DFT results

With r²SCAN, we obtain for CuF4Rb2 (space group Cmce) an average volume per atom of 17.1 A^3/atom.